| crystal | space group | case | theory | remark | result | experiment |
|---|---|---|---|---|---|---|
| Sb₂OTe₂ | - | 2D form, biaxial in-plane strain ε = +1.5% | PBE | - | mean distance to the nearest neighbour 2.498 Å; height between the outermost atoms 4.022 Å; shortest distance from Te to its first shell of neighbours 2.786 Å; longest distance from Te to its first shell of neighbours 3.091 Å | - |
| HfSSe | P2/m | (100) biaxial strain, ε = +1.5% | GW (G0W0@LDA) | - | calculated band gap 1.1 eV | - |
| MnFePt₃Ni₃ | P4mm | - | MACE-MPA-0 (machine-learned potential) | - | lowest optical phonon at the zone centre (negative if imaginary) 94.49 cm⁻¹ | - |
| FePt₂Ni | P3m1 | - | EAM (force field) | without LO-TO splitting | top optical phonon 293 cm-1 | - |
| B2 nickel monoaluminide | Pm3̄m | [111] axis strained uniaxially by -1% | LDA | without LO-TO splitting | top optical phonon 335 cm-1 | - |
| BaSnZrNbO₆ | P4mm | - | PBE | - | volume 14 Å³/atom | - |
| ordered In₀.₅Ga₁.₅O₃ | Cm | (010) biaxial strain, ε = -2% | PBE | - | lattice constant a 12.54 Å; lattice constant b 3.215 Å; lattice constant c 5.883 Å; density 6.032 g/cm³; mean distance to the nearest neighbour 1.894 Å; shortest distance from Ga to its first shell of neighbours 1.830 Å | - |
| MnPd₂Sb | Fm3̄m | in the MnCo₂Sb lattice | rSCAN | - | calculated band gap 0.0 eV | - |
| A-type lutetium sesquioxide | P3̄m1 | - | SevenNet-l3i5 (machine-learned potential) | - | energy of formation -3.6 eV/atom | Lu2O3 (Ia-3): formation enthalpy = -1878.2 kJ/mol (298.15 K) |
| PtCu₂ | P3̄m1 | - | PBE | - | density 13.27 g/cm³; mean distance to the nearest neighbour 2.587 Å; lattice constant a 2.699 Å; lattice constant c 6.393 Å; mean distance from the Cu site to its 12 nearest neighbours 2.656 Å | - |
| Ti₂CoCu | P4/mmm | applied [100]–[001] shear of +2.25% | PBEsol | - | calculated band gap 0.0 eV | - |
| InAlS₃ | P6₃/mmc | - | PBEsol | - | volume 20 Å³/atom | - |